Relaxed structures from a DFT study of atomic Cl adsorbed on Si-terminated NiSi2(111) precovered with 1.7 PF3 per nm²

They can include metastable forms and reference structures, such as a clean host or a free molecule. Learned potentials proposed many of the starting structures, and made any amorphous part.

A slab (ClF6Ni36P2Si72), relaxed in rev-vdW-DF2 with the first 54 atoms held:
117
Lattice="11.5344 0 0 -5.7672 9.9891 0 0 0 27.5" pbc="T T F"
Si 0 2.22 6
Si 3.845 2.22 6
Si 7.69 2.22 6
Si -1.922 5.55 6
Si 1.922 5.55 6
Si 5.767 5.55 6
Si -3.845 8.879 6
Si 0 8.879 6
Si 3.845 8.879 6
Ni 1.922 1.11 6.785
Ni 5.767 1.11 6.785
Ni 9.612 1.11 6.785
Ni 0 4.44 6.785
Ni 3.845 4.44 6.785
Ni 7.69 4.44 6.785
Ni -1.922 7.769 6.785
Ni 1.922 7.769 6.785
Ni 5.767 7.769 6.785
Si 0 0 7.57
Si 3.845 0 7.57
Si 7.69 0 7.57
Si -1.922 3.33 7.57
Si 1.922 3.33 7.57
Si 5.767 3.33 7.57
Si -3.845 6.659 7.57
Si 0 6.659 7.57
Si 3.845 6.659 7.57
Si 1.922 1.11 9.139
Si 5.767 1.11 9.139
Si 9.612 1.11 9.139
Si 0 4.44 9.139
Si 3.845 4.44 9.139
Si 7.69 4.44 9.139
Si -1.922 7.769 9.139
Si 1.922 7.769 9.139
Si 5.767 7.769 9.139
Ni 0 0 9.924
Ni 3.845 0 9.924
Ni 7.69 0 9.924
Ni -1.922 3.33 9.924
Ni 1.922 3.33 9.924
Ni 5.767 3.33 9.924
Ni -3.845 6.659 9.924
Ni 0 6.659 9.924
Ni 3.845 6.659 9.924
Si 0 2.22 10.709
Si 3.845 2.22 10.709
Si 7.69 2.22 10.709
Si -1.922 5.55 10.709
Si 1.922 5.55 10.709
Si 5.767 5.55 10.709
Si -3.845 8.879 10.709
Si 0 8.879 10.709
Si 3.845 8.879 10.709
Si -1.89 3.31 12.274
Si 1.955 3.311 12.272
Si 5.802 3.31 12.274
Si -3.813 6.64 12.283
Si 0.033 6.642 12.274
Si 3.879 6.641 12.274
Si -5.735 9.968 12.274
Si -1.888 9.968 12.274
Si 1.955 9.97 12.282
Ni 0.034 2.198 13.05
Ni 3.883 2.198 13.049
Ni 1.958 5.531 13.05
Ni 7.726 2.203 13.062
Ni -1.882 5.526 13.06
Ni 5.797 5.526 13.06
Ni -3.809 8.864 13.059
Ni 0.033 8.857 13.062
Ni 3.883 8.857 13.062
Si 5.809 1.086 13.848
Si 9.646 1.086 13.85
Si 1.96 7.752 13.85
Si 1.961 1.097 13.853
Si 0.045 4.413 13.853
Si 3.875 4.413 13.853
Si 7.727 4.419 13.858
Si -1.885 7.748 13.857
Si 5.805 7.747 13.858
Si 0.024 2.17 15.432
Si 3.928 2.171 15.432
Si -1.828 5.495 15.444
Si 5.781 5.495 15.444
Si 1.977 5.554 15.432
Si -3.791 8.893 15.444
Si 7.744 2.204 15.467
Si 0.041 8.84 15.466
Si 3.913 8.84 15.468
Ni 5.826 1.076 16.139
Ni 9.662 1.076 16.14
Ni 1.977 7.744 16.14
Ni 1.977 1.097 16.161
Ni 0.071 4.398 16.162
Ni 3.881 4.397 16.162
Ni 7.744 4.421 16.16
Ni -1.878 7.731 16.158
Ni 5.833 7.731 16.159
Si 1.977 3.298 16.822
Si -3.79 6.628 16.802
Si -1.869 3.293 16.935
Si 5.821 3.294 16.935
Si 0.059 6.632 16.935
Si 3.893 6.631 16.937
Si -5.719 9.961 16.936
Si -1.864 9.96 16.934
Si 1.977 9.958 16.942
Cl 1.969 9.963 19.049
P 1.95 3.291 19.212
P -3.787 6.643 19.157
F 0.741 2.59 19.925
F -2.582 5.954 19.887
F 6.55 5.952 19.898
F -3.785 8.036 19.88
F 3.145 2.593 19.952
F 1.941 4.675 19.952

A slab (ClF6Ni36P2Si72), relaxed in rev-vdW-DF2 with the first 54 atoms held:
117
Lattice="11.5344 0 0 -5.7672 9.9891 0 0 0 27.5" pbc="T T F"
Si 0 2.22 6
Si 3.845 2.22 6
Si 7.69 2.22 6
Si -1.922 5.55 6
Si 1.922 5.55 6
Si 5.767 5.55 6
Si -3.845 8.879 6
Si 0 8.879 6
Si 3.845 8.879 6
Ni 1.922 1.11 6.785
Ni 5.767 1.11 6.785
Ni 9.612 1.11 6.785
Ni 0 4.44 6.785
Ni 3.845 4.44 6.785
Ni 7.69 4.44 6.785
Ni -1.922 7.769 6.785
Ni 1.922 7.769 6.785
Ni 5.767 7.769 6.785
Si 0 0 7.57
Si 3.845 0 7.57
Si 7.69 0 7.57
Si -1.922 3.33 7.57
Si 1.922 3.33 7.57
Si 5.767 3.33 7.57
Si -3.845 6.659 7.57
Si 0 6.659 7.57
Si 3.845 6.659 7.57
Si 1.922 1.11 9.139
Si 5.767 1.11 9.139
Si 9.612 1.11 9.139
Si 0 4.44 9.139
Si 3.845 4.44 9.139
Si 7.69 4.44 9.139
Si -1.922 7.769 9.139
Si 1.922 7.769 9.139
Si 5.767 7.769 9.139
Ni 0 0 9.924
Ni 3.845 0 9.924
Ni 7.69 0 9.924
Ni -1.922 3.33 9.924
Ni 1.922 3.33 9.924
Ni 5.767 3.33 9.924
Ni -3.845 6.659 9.924
Ni 0 6.659 9.924
Ni 3.845 6.659 9.924
Si 0 2.22 10.709
Si 3.845 2.22 10.709
Si 7.69 2.22 10.709
Si -1.922 5.55 10.709
Si 1.922 5.55 10.709
Si 5.767 5.55 10.709
Si -3.845 8.879 10.709
Si 0 8.879 10.709
Si 3.845 8.879 10.709
Si -1.891 3.31 12.272
Si 1.956 3.312 12.276
Si 5.802 3.311 12.272
Si -3.811 6.641 12.279
Si 0.032 6.638 12.274
Si 3.879 6.639 12.274
Si -5.732 9.971 12.275
Si -1.89 9.97 12.274
Si 1.955 9.963 12.269
Ni 0.031 2.201 13.057
Ni 3.886 2.201 13.055
Ni 7.724 2.187 13.054
Ni -1.886 5.526 13.064
Ni 1.958 5.532 13.062
Ni 5.803 5.527 13.065
Ni -3.807 8.86 13.062
Ni 0.034 8.857 13.063
Ni 3.883 8.859 13.061
Si 1.961 1.093 13.839
Si 7.729 4.409 13.834
Si 5.804 1.085 13.857
Si 9.651 1.086 13.856
Si 0.04 4.417 13.857
Si 3.881 4.417 13.855
Si -1.887 7.743 13.855
Si 1.961 7.749 13.857
Si 5.809 7.745 13.851
Si 0.044 2.191 15.441
Si 3.912 2.192 15.44
Si 7.745 2.179 15.433
Si 1.978 5.526 15.447
Si 0.043 8.841 15.446
Si 3.911 8.843 15.447
Si -1.86 5.512 15.463
Si 5.821 5.513 15.463
Si -3.787 8.873 15.466
Ni 1.979 1.109 16.128
Ni 7.747 4.389 16.113
Ni -1.878 7.735 16.149
Ni 5.836 7.739 16.142
Ni 5.823 1.071 16.165
Ni 9.666 1.072 16.163
Ni 0.062 4.41 16.163
Ni 3.898 4.41 16.161
Ni 1.978 7.741 16.161
Si -1.874 3.297 16.897
Si 1.979 3.304 16.87
Si 5.831 3.3 16.896
Si -3.789 6.601 16.929
Si 0.044 6.637 16.907
Si 3.915 6.633 16.894
Si -5.699 9.956 16.91
Si -1.881 9.954 16.91
Si 1.976 9.956 16.865
Cl 7.724 6.38 19.029
P -3.764 9.629 19.704
F 3.602 8.91 19.766
F 1.964 1.207 20.014
F 2.293 6.938 20.17
P 3.822 7.394 20.224
F -4.936 9.202 20.704
F -2.54 9.265 20.656
F 3.899 7.661 21.789

A slab (ClF6Ni36P2Si72), relaxed in rev-vdW-DF2 with the first 54 atoms held:
117
Lattice="11.5344 0 0 -5.7672 9.9891 0 0 0 27.5" pbc="T T F"
Si 0 2.22 6
Si 3.845 2.22 6
Si 7.69 2.22 6
Si -1.922 5.55 6
Si 1.922 5.55 6
Si 5.767 5.55 6
Si -3.845 8.879 6
Si 0 8.879 6
Si 3.845 8.879 6
Ni 1.922 1.11 6.785
Ni 5.767 1.11 6.785
Ni 9.612 1.11 6.785
Ni 0 4.44 6.785
Ni 3.845 4.44 6.785
Ni 7.69 4.44 6.785
Ni -1.922 7.769 6.785
Ni 1.922 7.769 6.785
Ni 5.767 7.769 6.785
Si 0 0 7.57
Si 3.845 0 7.57
Si 7.69 0 7.57
Si -1.922 3.33 7.57
Si 1.922 3.33 7.57
Si 5.767 3.33 7.57
Si -3.845 6.659 7.57
Si 0 6.659 7.57
Si 3.845 6.659 7.57
Si 1.922 1.11 9.139
Si 5.767 1.11 9.139
Si 9.612 1.11 9.139
Si 0 4.44 9.139
Si 3.845 4.44 9.139
Si 7.69 4.44 9.139
Si -1.922 7.769 9.139
Si 1.922 7.769 9.139
Si 5.767 7.769 9.139
Ni 0 0 9.924
Ni 3.845 0 9.924
Ni 7.69 0 9.924
Ni -1.922 3.33 9.924
Ni 1.922 3.33 9.924
Ni 5.767 3.33 9.924
Ni -3.845 6.659 9.924
Ni 0 6.659 9.924
Ni 3.845 6.659 9.924
Si 0 2.22 10.709
Si 3.845 2.22 10.709
Si 7.69 2.22 10.709
Si -1.922 5.55 10.709
Si 1.922 5.55 10.709
Si 5.767 5.55 10.709
Si -3.845 8.879 10.709
Si 0 8.879 10.709
Si 3.845 8.879 10.709
Si -1.89 3.309 12.274
Si 1.955 3.311 12.272
Si 5.803 3.31 12.274
Si -3.812 6.64 12.283
Si 0.034 6.641 12.274
Si 3.879 6.641 12.274
Si -5.734 9.968 12.274
Si -1.888 9.968 12.274
Si 1.955 9.97 12.282
Ni 0.034 2.197 13.05
Ni 3.883 2.198 13.049
Ni 1.959 5.531 13.05
Ni 7.726 2.203 13.062
Ni -1.881 5.526 13.06
Ni 5.798 5.526 13.06
Ni -3.809 8.864 13.059
Ni 0.033 8.857 13.062
Ni 3.883 8.857 13.062
Si 5.809 1.086 13.848
Si 9.646 1.086 13.85
Si 1.96 7.752 13.85
Si 1.961 1.097 13.852
Si 0.046 4.413 13.854
Si 3.875 4.413 13.853
Si 7.727 4.418 13.858
Si -1.885 7.747 13.858
Si 5.805 7.747 13.857
Si 0.024 2.17 15.432
Si 3.928 2.171 15.432
Si -1.827 5.495 15.445
Si 5.782 5.495 15.444
Si 1.977 5.554 15.432
Si -3.791 8.893 15.444
Si 7.744 2.204 15.467
Si 0.041 8.84 15.466
Si 3.913 8.84 15.467
Ni 5.825 1.076 16.139
Ni 9.661 1.075 16.14
Ni 1.977 7.744 16.14
Ni 1.977 1.097 16.161
Ni 0.072 4.398 16.163
Ni 3.882 4.398 16.161
Ni 7.745 4.421 16.159
Ni -1.878 7.731 16.159
Ni 5.833 7.731 16.158
Si 1.977 3.298 16.822
Si -3.79 6.628 16.802
Si -1.869 3.292 16.935
Si 5.822 3.294 16.935
Si 0.059 6.631 16.935
Si 3.893 6.631 16.937
Si -5.719 9.96 16.936
Si -1.864 9.96 16.934
Si 1.976 9.958 16.942
Cl 1.968 9.962 19.049
P 1.98 3.278 19.212
P -3.795 6.641 19.156
F 0.78 2.576 19.94
F 3.185 2.571 19.926
F -2.594 5.949 19.889
F 6.538 5.954 19.892
F -3.79 8.033 19.88
F 1.988 4.656 19.963

A slab (ClF6Ni36P2Si72), relaxed in rev-vdW-DF2 with the first 54 atoms held:
117
Lattice="11.5344 0 0 -5.7672 9.9891 0 0 0 27.5" pbc="T T F"
Si 0 2.22 6
Si 3.845 2.22 6
Si 7.69 2.22 6
Si -1.922 5.55 6
Si 1.922 5.55 6
Si 5.767 5.55 6
Si -3.845 8.879 6
Si 0 8.879 6
Si 3.845 8.879 6
Ni 1.922 1.11 6.785
Ni 5.767 1.11 6.785
Ni 9.612 1.11 6.785
Ni 0 4.44 6.785
Ni 3.845 4.44 6.785
Ni 7.69 4.44 6.785
Ni -1.922 7.769 6.785
Ni 1.922 7.769 6.785
Ni 5.767 7.769 6.785
Si 0 0 7.57
Si 3.845 0 7.57
Si 7.69 0 7.57
Si -1.922 3.33 7.57
Si 1.922 3.33 7.57
Si 5.767 3.33 7.57
Si -3.845 6.659 7.57
Si 0 6.659 7.57
Si 3.845 6.659 7.57
Si 1.922 1.11 9.139
Si 5.767 1.11 9.139
Si 9.612 1.11 9.139
Si 0 4.44 9.139
Si 3.845 4.44 9.139
Si 7.69 4.44 9.139
Si -1.922 7.769 9.139
Si 1.922 7.769 9.139
Si 5.767 7.769 9.139
Ni 0 0 9.924
Ni 3.845 0 9.924
Ni 7.69 0 9.924
Ni -1.922 3.33 9.924
Ni 1.922 3.33 9.924
Ni 5.767 3.33 9.924
Ni -3.845 6.659 9.924
Ni 0 6.659 9.924
Ni 3.845 6.659 9.924
Si 0 2.22 10.709
Si 3.845 2.22 10.709
Si 7.69 2.22 10.709
Si -1.922 5.55 10.709
Si 1.922 5.55 10.709
Si 5.767 5.55 10.709
Si -3.845 8.879 10.709
Si 0 8.879 10.709
Si 3.845 8.879 10.709
Si -1.89 3.31 12.274
Si 1.955 3.31 12.267
Si 5.802 3.311 12.274
Si -3.81 6.64 12.276
Si 0.033 6.64 12.273
Si 3.879 6.641 12.274
Si -5.734 9.969 12.273
Si -1.89 9.97 12.273
Si 1.957 9.97 12.278
Ni 0.039 2.2 13.061
Ni 3.877 2.202 13.059
Ni 7.725 2.201 13.064
Ni -1.883 5.526 13.063
Ni 1.958 5.524 13.057
Ni 5.802 5.527 13.061
Ni -3.808 8.862 13.062
Ni 0.033 8.858 13.06
Ni 3.883 8.858 13.062
Si 5.805 1.088 13.841
Si 9.649 1.088 13.848
Si 1.96 7.748 13.839
Si 1.96 1.089 13.857
Si 0.039 4.416 13.859
Si 3.882 4.418 13.853
Si 7.729 4.419 13.857
Si -1.885 7.746 13.854
Si 5.808 7.747 13.851
Si 0.051 2.184 15.442
Si 3.9 2.189 15.44
Si -1.86 5.512 15.449
Si 1.976 5.519 15.437
Si 5.822 5.511 15.445
Si -3.788 8.854 15.445
Si 7.745 2.197 15.464
Si 0.048 8.841 15.456
Si 3.912 8.843 15.459
Ni 5.819 1.079 16.127
Ni 9.667 1.075 16.139
Ni 1.978 7.737 16.124
Ni 1.977 1.081 16.165
Ni 0.059 4.405 16.168
Ni 3.898 4.407 16.159
Ni 7.748 4.414 16.165
Ni -1.872 7.73 16.16
Ni 5.834 7.733 16.155
Si -1.868 3.285 16.902
Si 1.979 3.299 16.874
Si 5.823 3.288 16.903
Si -3.789 6.628 16.875
Si 0.067 6.636 16.9
Si 3.894 6.638 16.878
Si -5.721 9.959 16.903
Si -1.857 9.956 16.885
Si 1.973 9.953 16.93
Cl 1.922 9.961 19.032
P 3.9 2.015 19.824
F 2.17 5.823 19.837
F 4.501 5.317 20.141
P 3.54 6.595 20.109
F 3.62 0.515 20.295
F 5.195 2.272 20.709
F 2.837 2.725 20.772
F 3.369 6.758 21.683
